DFT results

[DD-PBE0 on HSE06 geometries] 4H-silicon carbide, (B_C + Ga_Si) complex, 4H polytype, charge -1, spin 1/2, on the hexagonal site of Si and the quasi-cubic site of C, about Cs symmetry, nucleus: Si with 3 C at 1.89 to 1.90 Å and 1 B at 1.91 Å, 1.91 Å from the atom with the most spin (remark: the isotropic part lacks core polarization): isotropic ²⁹Si hyperfine coupling a = 19.3 MHz, axial ²⁹Si hyperfine coupling b (A∥ = a + 2b) = 0.72 MHz